crystal	symmetry	case	functional	result
Zr4RhGe	I422	(100) surface, 6.5 Å film	r2SCAN	density of states within about 0.2 eV of the Fermi level 1.024 states/eV per atom
Fe<sub>2</sub>Pd<sub>8</sub>Au	C2/m	(110) surface plane, 11.2 Å film	HSE06	density of states within about 0.2 eV of the Fermi level 0.336 states/eV per atom; spin polarisation near the Fermi level -39.47 %; largest spin moment on one atom 3.840 μB
HfTaB<sub>4</sub>	P6/mmm	(11-20) surface plane, 6.2 Å film	PBEsol	density of states within about 0.2 eV of the Fermi level 0.308 states/eV per atom
Fe<sub>3</sub>Ga	-	(10-10) film, about 13 Å thick	PBEsol	density of states within about 0.2 eV of the Fermi level 0.950 states/eV per atom; spin polarisation near the Fermi level -5.47 %; largest spin moment on one atom 2.374 μB